transition-state theory on ωB97M-V//r2SCAN+rVV10 predicts that the reaction Ru(dmbd)(CO)3 → Ru(dmbd)(CO)2* + CO (Ru(dmbd)(CO)3 = tricarbonyl(2,3-dimethylbutadiene)ruthenium) on bare a-HfO2 (surface cell area 1.19 nm², p = 10 Pa) (remark: r2SCAN+rVV10 missed its lab check on sticking probabilities; a lower path may exist; one patch of a glass that a learned potential made) has a log10(net TOF / s⁻¹) at 150 °C, without competing reactions of -5.6, a log10(net TOF / s⁻¹) at 250 °C, without competing reactions of -4.7, a log10(net TOF / s⁻¹) at 350 °C, without competing reactions of -4.4 and a log10(net TOF / s⁻¹) at 450 °C, without competing reactions of -4.1.
transition-state theory on ωB97M-V//r2SCAN+rVV10 gives bis(1-dimethylamino-2-propoxo)copper adsorbed on a full inhibitor layer of (dimethylamino)trimethylsilane (bound by SiMe3(NMe2) + H* → SiC3H9* + C2H7N; 2.8 per nm²), less one molecule per cell, on amorphous SiO2 with 4.1 OH per nm² (1.45 nm² cell) (remark: not checked against measurements; one patch of a glass that a learned potential made; the slab has a lower form; with estimated vibrations) a k_B T² d ln k_des/dT for molecular desorption at 250 °C of 1.14 eV, a log10 of the molecular desorption rate constant in s⁻¹ at 150 °C of 5.4, a log10 of the molecular desorption rate constant in s⁻¹ at 250 °C of 8.0 and a log10 of the molecular desorption rate constant in s⁻¹ at 350 °C of 9.8.
transition-state theory on optB88-vdW//r2SCAN+rVV10 predicts that the reaction O-H* + Mo(NtBu)2(NMe2)2 → O-Mo(NtBu)2(NMe2)* + HNMe2 (with further changes of bonds; Mo(NtBu)2(NMe2)2 = bis(tert-butylimido)bis(dimethylamido)molybdenum) on TiN(111), with a full layer of O in the places of the next N, and H on one O in three (1.62 nm² cell, gas at 10 Pa) (remark: r2SCAN+rVV10 missed its lab check on sticking probabilities; an upper limit; no saddle was found) has a log10 of the reaction probability per impingement at T = 250 °C of 0.0.
transition-state theory on r2SCAN+rVV10 gives tetrakis(dimethylamido)zirconium adsorbed on a full inhibitor layer of aniline (bound by aniline → C6H6N* + ½ H2; 2.7 per nm²), less one molecule per cell, on clean tungsten (110) surface (surface cell area 1.48 nm², p = 10 Pa) (remark: not checked against measurements; its electronic state is in doubt; with estimated vibrations) a log10 of the equilibrium site occupancy (fraction of sites) by the intact molecule at 250 °C, neglecting reactions of -5.9.